Computed values

We ran r²SCAN on Li₈V₅S₁₄ [No. 11] and found that its volume is 16.3 Å³ per atom. We ran r2SCAN+rVV10 on SbCN₂S₂F₆ [No. 2] and found that its volume is 14.9 Å³ per atom. When Fe3Al2B2 [Cmmm] is calculated with r²SCAN, the gain of a spin spiral over the lowest collinear order is 0.0 meV per magnetic atom, the angle from collinear of the spiral's nearest spins that turn is 0.00 ° and the twist of the spin spiral is 0 ° per nm. We ran HSE06 on Ca₂Sn [No. 62] and found that its computed least direct gap is 0.39 eV. Experimentally, it has a band gap of 0.9 eV (298 K, from conductivity slope or optical absorption edge, not stated which).